Formula	Space group	Case	Method	Density of states within about 0.2 eV of the Fermi level [states/eV per atom]
SbGaSe₂Te	C2/m, no. 12	-	r2SCAN+D3(BJ)	0.275
Li2InSn	Fm-3m	at 8 GPa	r2SCAN meta-GGA	0.217